First-principles data

α-cristobalite SiO₂(101) slab with 4.9 single Si–OH groups per square nanometer of surface, reaction O-SiMe(NMe2)2* + NH3 → O-SiMe(NH2)(NMe2)* + HNMe2 (co-reactant's ligand exchange; following O-H* + SiMe(NMe2)3 → O-SiMe(NMe2)2* + HNMe2; the grafted Si is bonded to one O of the surface), A_cell = 1.63 nm² | RPBE//r2SCAN+rVV10 (remark: r2SCAN+rVV10 missed its lab check on barriers; a higher saddle may lie on the way; a lower path may exist) | activation energy E_a measured from the adsorbed state: 2.09 eV | E(TS) − E(separated reactants): 1.75 eV | reverse activation energy relative to the adsorbed products: 2.03 eV
H-saturated Ge(100)-(2×1) dimer surface, one H per dimer atom, reaction Ge-H* + Zr(NMe2)4 → Ge-Zr(NMe2)3* + HNMe2 (ligand exchange on a hydrogen-ended surface), in-plane supercell area 1.28 nm² | ωB97M-V//r2SCAN+rVV10 (remark: not checked against measurements) | E_a from the adsorbed state: 0.51 eV | apparent barrier referenced to separated reactants: -0.31 eV | reverse activation energy from the adsorbed products: 0.77 eV | overall energy barrier including desorption (largest rise from any state to a later one): 0.51 eV
β-Si₃N₄(0001) with respective NH₂ and NH surface densities of 6.0 and 6.0 nm⁻², reaction NH2* + aniline → NHPh* + NH3 (surface group's replacement), A_cell = 1.50 nm² | RPBE//r2SCAN+rVV10 (remark: not checked against measurements) | activation energy E_a measured from the adsorbed state: 2.57 eV | E(TS) − E(separated reactants): 2.73 eV | reverse activation energy relative to the adsorbed products: 1.76 eV | overall energy barrier including desorption (largest rise from any state to a subsequent one): 2.73 eV